First-principles data

SnPbC₂ in P4̄m2, #115 | PET-OMAD-S (machine-learned potential) | ΔEf: 1.13 eV atom⁻¹
Li2MnN2 in P-3m1, +1.5% uniaxial strain along [1-100], other dimensions held | GGA-PBEsol | lowest Γ-point phonon frequency excluding acoustic modes (imaginary reported as negative): 298.8 1/cm